Simulation summary

CoO$_{2}$H (P6$_{3}$/mmc), face: (0 0 1) / r2SCAN+rVV10 / {0001} Wulff area fraction 49 %
PtAg$_{2}$ (P6$_{3}$/mmc), face: (0 0 1) / r2SCAN / {0001} Wulff area fraction 21 %